Simulation summary

We ran r²SCAN on La2OS2 (Ibam) and found that its La 5d orbital occupancy per atom is 1.5, its La 5d-band center vs. VBM (occupied states) is -2.65 eV, its La 4f orbital occupancy per atom is 0.2, its La 4f-band center vs. VBM (occupied states) is -1.56 eV, its O 2p orbital occupancy per atom is 4.7 and its O 2p-band center vs. VBM (occupied states) is -2.64 eV.